rev-vdW-DF2 predicts that HSeTl [Pm] has a bulk modulus of 18 GPa.

PBEsol predicts that half-Heusler PtSbSc [F-43m] (-2% biaxial strain in the (110) plane) has an energy relative to the unstrained cell of 12.74 meV/atom and a mean in-plane stress, positive in tension of -5.008 GPa.

SevenNet-l3i5 (machine-learned potential) predicts that LaNi2PN [Cmcm] has a shear modulus (Hill average) of 54.62 GPa, a Young's modulus (Hill average) of 146.3 GPa, a highest zone-centre vibration of the computed cell of 508.1 cm⁻¹, a Poisson's ratio (Hill average) of 0.340, a longitudinal speed of sound in a polycrystal of 5.570 km/s and a transverse speed of sound in a polycrystal of 2.745 km/s.

HISS predicts that BrClLuScTe<sub>2</sub> [Pmm2] (-3% biaxial strain in the (001) plane) has a calculated band gap of 1.3 eV.

LDA predicts that Nb2RuN [P-6m2] has a density of states within about 0.2 eV of the Fermi level of 0.938 states/eV per atom and a mean Fermi velocity of 2.964 10⁵ m/s.

vdW-DF-cx predicts that Co<sub>2</sub>P<sub>2</sub>Y [I4/mmm] (-0.8% biaxial strain in the (100) plane) has a net moment of 0.3 μB per atom.

LDA gives H<sub>3</sub>I<sub>3</sub>Se<sub>3</sub>TiZr<sub>2</sub> [Cm] a mean electron mass of 0.91 electron masses.

PET-OMat-S (machine-learned potential) predicts that AsGaNi<sub>6</sub> [P4/mmm] (remark: without LO-TO splitting) has a top optical phonon of 281 cm⁻¹.